First-principles data

zinc-blende SnC (space group F-43m, No. 216) was studied in rSCAN (remark: doubtful: it includes the strain energy of another functional's geometry), where its mixing energy relative to C and Sn in the Fd-3m structure equals 698.3 meV atom⁻¹.